Calculated properties

A vacancy of P next to interstitial H in zinc-blende InP (space group F-43m) (charge +1, spin 1/2, about Cs symmetry, nucleus: P with 4 In at 2.54 to 2.56 Å, 2.56 Å from the atom with the most spin, mean of 2 alike) was studied in PBEsol on HSE06 geometries (remark: this charge is never the stable one; the isotropic part lacks core polarization; in a test radical the isotropic part was over 25% off the all-electron value), where its isotropic ³¹P hyperfine coupling a equals 113 MHz and its axial ³¹P hyperfine coupling b (A∥ = a + 2b) equals 21.3 MHz.

SiH₂Cl₂* → SiH₂Cl* + Cl* on Br-precovered, Si-terminated tetragonal WSi₂(112) (6.4 Br/nm²) (surface cell area 1.24 nm²) was studied in rev-vdW-DF2 (remark: not checked against measurements; the surface itself rearranges; an adsorbed state may be short-lived; the layer rearranges into a higher form than its reference, and a lower one may exist; the layer has a lower arrangement that the search missed), where its reaction energy (each species adsorbed separately) equals 0.06 eV.

An In atom (bonded to 5 O at 2.11 to 2.17 Å) in amorphous In-Ga-Zn-O (In:Ga:Zn = 10:1:1) (pristine, quenched model 6) was studied in HSE06 on r2SCAN geometries (remark: such values missed their lab check, which had only other elements; a learned potential made the glass), where its quadrupole coupling C_Q of ¹¹⁵In equals 267 MHz.

the reaction Rh(acac)(cod)* → Rh(cyclo[CH2CH2CHCHCH2CHCHCH])(acac)* + H* on Rh(111) precovered with 5.7 CO per nm² (1.57 nm² cell, acac: acetylacetonate, cod: 1,5-cyclooctadiene) was studied in harmonic transition-state theory on RPBE//rev-vdW-DF2 (remark: any barrier to entering the layer is left out; may be too fast, as any rise to the separated fragments isn't counted), where its log10 of the reaction probability per collision from the gas (300 °C, if the layer doesn't block it) equals -27.1.

Within DFT-HSE06, Cr migration by the interstitial mechanism in wurtzite BeO (space group P63mc) (path: the lowest for long-range travel within one plane, charge +3) (remark: a rival form or path lies close; the supercell may bias an open shell's anisotropy; not checked against measurements) is found to have a lowest principal value of the saddle's elastic dipole less the ground state's orientation average (positive if it expands the crystal) of -8.9 eV, a middle principal value of the saddle's elastic dipole less the ground state's orientation average (positive if it expands the crystal) of 1.3 eV and a highest principal value of the saddle's elastic dipole less the ground state's orientation average (positive if it expands the crystal) of 4.2 eV.

the gas-phase dissociative electron attachment e⁻ + SnF4(AsH3) → SnF3(AsH3)⁻ (as loosely held pieces) + F was studied in CCSD(T)//ωB97X-D3(BJ) (remark: not checked against measurements), where its thermochemical threshold energy at 0 K equals 0.64 eV.

Ca incorporated on the Al sublattice complexed with Y incorporated on the Al sublattice (CaAl–YAl) in sapphire (aluminum oxide) (charge 0, spin 1/2, about C1 symmetry, nucleus: O with 2 Al at 1.84 to 1.91 Å, 1 Y at 2.10 Å and 1 Ca at 2.23 Å, 2.26 Å from the atom with the most spin) was studied in PBEsol on HSE06 geometries (remark: the sign means little, as η is near 1), where its quadrupole coupling eQVzz/h of ¹⁷O equals 4.23 MHz.

An O atom (neighbours Ga at 1.90 Å (which has 4 O), Ga at 1.94 Å (5 O), Ga at 2.06 Å (5 O), Ga at 2.13 Å (5 O); 3.66 Å from the defect) at interstitial H (charge -1; as H on metal; nearest metals Ga at 1.6 Å, Ga at 1.6 Å, Ga at 2.5 Å, Ga at 3.1 Å and Ga at 3.3 Å) in amorphous In-Ga-Zn-O (In:Ga:Zn = 1:4:1) was studied in HSE06 on r2SCAN geometries (remark: such values missed their lab check; a learned potential made the glass; usually not the lowest form at this charge; includes a lasting rearrangement of the glass), where its quadrupole coupling C_Q of ¹⁷O equals 3.38 MHz and its field-gradient asymmetry η equals 0.65.